First-principles data

- monoclinic strontium sulfide SrS4 [C2/c]: DFT (r2SCAN) (remark: doubtful: it includes the strain energy of another functional's geometry) formation enthalpy -0.76 eV/atom
- FeNiS [P-3m1]: rev-vdW-DF2 volume per atom 12.6 Å3/atom
- rhombohedral Ti-Ag compound TiAg [R-3m]: HSE12s calculated VBM–CBM gap 0.00 eV
- orthorhombic Cu2Ge2SSe3 [Cmmm]: PET-MAD-S 1.6 (machine-learned potential) volume per atom 18.3 Å3/atom
- hexagonal rubidium potassium sodium arsenide Rb4KNaAs2 [P-6m2]: PET-OMAD-S (machine-learned potential) second-order elastic constant C44 7.06 GPa, Poisson's ratio (Voigt–Reuss–Hill average) 0.281, speed of sound (longitudinal, polycrystalline) 2.756 km/s, transverse sound velocity vt of the polycrystalline aggregate 1.521 km/s, Debye temperature from elastic wave velocities 151.0 K
- LuNbSe4 [C2/c]: DFT (r2SCAN) average first-shell bond length around the Se site 2.537 Å
- tetragonal Mn-Rh compound Mn3Rh [P-4m2]: MACE-MPA-0 (machine-learned potential) volume per atom 12.8 Å3/atom
- tetragonal Al2GaP2As [I4mm]: GFN1-xTB (tight binding) second-order elastic constant C44 24.55 GPa, Poisson's ratio (Voigt–Reuss–Hill average) 0.321, speed of sound (longitudinal, polycrystalline) 5.590 km/s, transverse sound velocity vt of the polycrystalline aggregate 2.871 km/s, Debye temperature from elastic wave velocities 369.1 K
- Ba2SeH2 [I4/mmm], -0.8% uniaxial strain along [100]: PET-MAD-S 1.6 (machine-learned potential) strain energy per atom 0.395 meV/atom, stress along the uniaxial loading direction (positive for tension) -0.649 GPa
- tetragonal LiBSe2 [I-42d], -0.5% axial strain in the [001] direction: hybrid DFT (HSE06) strong-absorption onset (α = 10 μm⁻¹) 4.751 eV, reflectance (589 nm) 17.75 %, RI at 589 nm 2.456, k at 589 nm 0.000, RI at 193 nm 3.147, k at 193 nm 1.767
- trigonal AlB2P2Sb [P3m1]: PBE0 calculated VBM–CBM gap 1.69 eV
- monoclinic potassium gold gallium fluoride K2AuGaF6 [C2/m]: PET-MAD-S 1.6 (machine-learned potential) volume per atom 18.2 Å3/atom
- URe2 [Fd-3m]: PET-OMat-S (machine-learned potential) (remark: without LO-TO splitting) maximum zone-center phonon frequency (no LO-TO splitting) 261 1/cm
- Ta4Ru2NiAl9 [P4mm]: DFT (PBEsol) second-order elastic constant C33 202.7 GPa, second-order elastic constant C44 88.95 GPa, Poisson's ratio (Voigt–Reuss–Hill average) 0.325, speed of sound (longitudinal, polycrystalline) 5.449 km/s, transverse sound velocity vt of the polycrystalline aggregate 2.777 km/s, Debye temperature from elastic wave velocities 375.6 K
- trigonal barium gold mercury antimonide Ba3Au2Hg2Sb4 [P-3m1]: PET-OMAD-S (machine-learned potential) volume per atom 30.6 Å3/atom
- trigonal lithium manganese oxide Li14Mn2O9 [P-3], under biaxial strain of +3% in the (0001) plane, other dimensions fixed: PBEsol+U largest on-site spin moment 4.481 μB
- tetragonal thallium cobalt fluoride TlCoF3 [P4/mmm]: optB86b-vdW net magnetic moment μ 0.00 Bohr magnetons per atom
- monoclinic C8H8BrNO2 [P2_1]: HSE06+D3(BJ) calculated VBM–CBM gap 3.36 eV
- tetragonal Ti-Pt-Cu compound Ti3Pt12Cu [P4/mmm], at the lattice parameters of Mn3Pt12Cu: DFT (r2SCAN) density of states N(E) averaged over approximately EF ± 0.4 eV 0.556 states/eV per atom, VRH shear modulus G 106.2 GPa, E_Hill 280.6 GPa, second-order elastic constant C11 370.9 GPa, second-order elastic constant C12 209.3 GPa, second-order elastic constant C13 206.1 GPa
- rhombohedral CaYPTe [R3m], at the lattice parameters of CaLaPTe: hybrid DFT (HSE06) calculated VBM–CBM gap 1.38 eV
- tetragonal strontium magnesium silver silicide SrMg2AgSi [I4mm]: PBEsol+D3(BJ) (remark: doubtful: it includes the strain energy of another functional's geometry) formation enthalpy -0.32 eV/atom
- Co2InGe [Fm-3m]: PET-OMat-S (machine-learned potential) lowest optical phonon frequency at Γ (imaginary shown as negative) 150.5 1/cm
- ZrAl3-type Pd3In [I4/mmm], ε_biax = -0.5% in the (001) plane: DFT (r2SCAN) lattice strain Δd/d0 of the (001) planes 0.748 %
- trigonal TeAsI [P3m1]: rev-vdW-DF2 volume per atom 31.8 Å3/atom
- orthorhombic calcium copper oxide Ca3Cu2O5 [Immm]: TM (remark: doubtful: it includes the strain energy of another functional's geometry) formation enthalpy -2.10 eV/atom
- Pb2FeWO6 [Fm-3m]: DFT (r2SCAN) ρ 9.794 g/cm^3, mean NN distance 2.128 Å, lattice parameter along the a axis 7.983 Å, average Fe-site bond length (6 nearest neighbors) 2.050 Å [expt.: a = 8.05 Å]
- D019 Ni3In: AM05 net magnetic moment μ 0.13 Bohr magnetons per atom
- tetragonal La-Ag-Zn compound La5Ag4Zn [P4/mmm]: PET-OMAD-S (machine-learned potential) (remark: doubtful: it relaxed to a cell whose proportions differ from the given one's by over 8%) formation enthalpy -0.34 eV/atom
- orthorhombic Rh-Co-Ni compound RhCo3Ni2 [Amm2]: DFT (PBEsol) lowest optical phonon frequency at Γ (imaginary shown as negative) 120.0 1/cm
- B20 MnSi [P2_13]: DFT (r2SCAN) net magnetic moment μ 1.01 Bohr magnetons per atom [expt.: saturation moment per atom 0.2 μB (below Curie temperature)]
- Ir2Ga5 [C2/c], -3% uniaxial strain along [010]: DFT (r2SCAN) lattice parameter along the a axis 13.18 Å, b lattice parameter 4.635 Å, c 7.538 Å, ρ 10.90 g/cm^3, mean NN distance 2.497 Å, minimum distance from Ga to its nearest neighbors 2.466 Å
- monoclinic cadmium mercury oxide Cd4HgO5 [C2/m], ε_biax = +3.6% in the (001) plane: DFT (r2SCAN) volume per atom 13.9 Å3/atom